r²SCAN run on FeSn3 (I41/acd, no. 142) finished: net magnetic moment = 0.56 μB/atom
r²SCAN+U run on Tl2VF4 (I4/mmm, no. 139) finished: net magnetic moment = 0.00 μB/atom
r²SCAN run on Ce2Re2Si2C (C2/m, no. 12) finished: net magnetic moment = 0.00 μB/atom
r²SCAN run on Na2Sr6Rh (Fm-3m) finished: net magnetic moment = 0.04 μB/atom
r²SCAN run on K2Os3WO12 (Cm, no. 8) finished: net magnetic moment = 0.00 μB/atom
r²SCAN+U run on AcMnO4 (I41/amd, no. 141) finished: net magnetic moment = 0.00 μB/atom
r²SCAN run on LiRhTeO6 (P-31c, no. 163) finished: net magnetic moment = 0.00 μB/atom
r²SCAN run on MnZr2Se4 (C2/m, no. 12) finished: net magnetic moment = 0.00 μB/atom